Simulation summary

Formula	Case	Functional	Remark	Core-level C 1s binding-energy shift (relative to C bonded to 3 H and N in gaseous Mo(NMe2)4) [eV]	Initial-state part of the C 1s shift (relative to C bonded to 3 H and N in gaseous Mo(NMe2)4) [eV]	Final-state (screening) part of the C 1s shift (relative to C bonded to 3 H and N in gaseous Mo(NMe2)4) [eV]
amorphous SiO2 with 4.1 OH groups/nm²	C atom (in C8H25MoN4; bonded to 3 H and N; one of 8 alike) of reacted Mo(NMe2)4 (turned into C8H25MoN4 (with H from the slab, on O)), surface coverage 0.69 nm⁻²	r2SCAN ΔSCF on r2SCAN+rVV10 geometries	not checked against measurements; one small patch, and a learned potential made the glass; the surface is metastable, as it has a lower form; other products may be lower	-0.25	0.28	-0.53